Calculated properties

| formula | space group | system | functional | remark | result |
|---|---|---|---|---|---|
| amorphous phase of In-Ga-Zn-O with 1:1:4 cation stoichiometry | - | O atom (bonded to 2 Ga and 2 Zn; to 1 Ga and 3 Zn without the defect; 2.40 Å from the defect) at an O vacancy holding one H (charge +1; as H on metal; the missing O was bonded to 1 Ga and 3 Zn; nearest metals Ga at 1.7 Å, Zn at 1.9 Å, Zn at 2.5 Å, Zn at 2.6 Å and Zn at 3.2 Å) | LAK on r2SCAN geometries | such values missed their lab check; a learned potential made the glass; includes a lasting rearrangement of the glass | C_Q(¹⁷O) -2.33 MHz |
| gas-phase reaction Be(NH2)2 → Be(NH2) + NH2 | - | - | a collision-limit estimate on r2SCAN-D4//PBE0-D3(BJ) | not checked against measurements | upper-limit estimate of log10(k∞ / s⁻¹) at T = 200 °C -32.5; upper-limit estimate of log10(k∞ / s⁻¹) at T = 300 °C -23.7; upper-limit estimate of log10(k∞ / s⁻¹) at T = 400 °C -17.5 |
| CaIrSn2 | No. 63 | geometry optimized at the r²SCAN level, axis convention a < c < b | DFT-HSE06 | - | ballistic-limit conductance per cross-sectional area, current crossing the (111) plane 0.415 ×10¹⁵ S/m² |
| gas-phase EI fragmentation pathway IrI4 + e⁻ → IrI3 + I⁺ + 2e⁻ | - | - | CCSD(T)//ωB97X-D3(BJ) | not checked against measurements; includes a large, rough spin-orbit shift; a ground state's spin is unsure | Eth (thermochemical, 0 K) 12.05 eV |
| aqueous cleavage of the Hf-O bond of Hf(OH)3-OZr(OH)3 (a cluster model of doped or mixed HfO2) by H3PO4 | - | explicit solvation by 3 extra H2O, etchant conc. 1 M, alternate mechanism to the lowest found, via initial addition of the new ligand to the metal | LC-ωPBE-D3(BJ)/SMD//B3LYP-D4 | this method missed its lab check; the metal has fewer neighbors than in many solids, so may react far more easily than its film; the metal may hold too few waters; ωB97M-V's barriers on metals are below measured ones; forms with a further bridge, which can be much lower, were left out | Gibbs free energy of activation ΔG‡ at 25 °C for the greatest climb from the reactants or any previously reached minimum 84.9 kJ/mol |
| monoclinic HfO2(-111) bearing 2.3 terminal and 2.3 bridging OH groups per nm², after uptake of 1.5 HF per nm² | - | simulation cell with a 1.31 nm² cross-section parallel to the surface | rev-vdW-DF2//r2SCAN+rVV10 | - | modification-induced vacuum level shift, measured against the potential deep inside the slab -0.29 eV |
| amorphous Ga2O3 | - | H atom (neighbours Ga at 1.53 Å (which has 3 O); nearest O at 2.71 and 2.72 Å) at an O vacancy holding one H (charge 0; as H on metal; the missing O was bonded to 3 Ga; nearest metals Ga at 1.8 Å, Ga at 2.0 Å, Ga at 2.1 Å, Ga at 3.2 Å and Ga at 3.4 Å) | LAK on r2SCAN geometries | not checked against measurements; a learned potential made the glass; this form is never the stable one in HSE06 | Fermi contact term of the ¹H hyperfine interaction 70.1 MHz; A_min(¹H) (hyperfine principal value of smallest magnitude) 64.6 MHz; principal value of A(¹H) with the second-largest magnitude 65.5 MHz; principal ¹H hyperfine coupling constant of greatest magnitude 80.2 MHz |
| a-GaZnO (Ga:Zn = 1:5) | - | Zn atom (bonded to 4 O at 1.91 to 2.13 Å), no defects, quench #2 | DFT-r2SCAN | such values missed their lab check; a learned potential made the glass | C_Q (e²qQ/h) of ⁶⁷Zn 21.8 MHz; ηQ 0.83 |